{"formula": "orthorhombic MgCo2AsP", "sg": "Fmm2", "case": "Fmm2 site ordering", "xc": "r²SCAN+rVV10", "net magnetic moment μ [μB/atom]": 0.24}
{"formula": "tetragonal YbMnIn5", "sg": "P4/mmm", "xc": "v2-sregTM", "remark": "4f moments left out", "net magnetic moment μ [μB/atom]": 0.46}
{"formula": "tetragonal Mn2AlSi", "sg": "I4/mmm", "case": "spins antiparallel between neighbouring (110) planes", "xc": "DFT (PBEsol)", "net magnetic moment μ [μB/atom]": 0.00}
{"formula": "Mn3FeZn2Al2", "sg": "Fmmm", "xc": "optPBE-vdW", "net magnetic moment μ [μB/atom]": 1.24}
{"formula": "orthorhombic NiRu3Co2", "sg": "Amm2", "xc": "MGGAC", "net magnetic moment μ [μB/atom]": 0.69}
{"formula": "rhombohedral SmScP2", "sg": "R-3m", "xc": "WC", "net magnetic moment μ [μB/atom]": 1.29}
{"formula": "hexagonal Co4PdCu", "sg": "P-6", "xc": "HSEsol", "net magnetic moment μ [μB/atom]": 1.38}
{"formula": "Mn2Al3Ga3", "sg": "C222", "case": "+1.2% biaxial strain in the (001) plane", "xc": "DFT (r2SCAN)", "net magnetic moment μ [μB/atom]": 0.55}